compound; symmetry; system; theory; remark; loss of lattice thermal conductivity (LTC) at 300 K [%]; defect contribution to the thermal resistivity at 300 K [m K/kW]
rhombohedral ZnInGaO4; R3m, no. 160; erbium dopant on a gallium site (Er(Ga)), direction-averaged, ordered cell, neutral charge state, n_def = 1×10^20 cm^-3; HSE06 (partly with r2SCAN force constants) + T-matrix and Boltzmann transport; "the same calculation in r2SCAN missed its lab check; the real, disordered material conducts heat much less well; probably a little high, from the phonon mesh"; 19; 9.0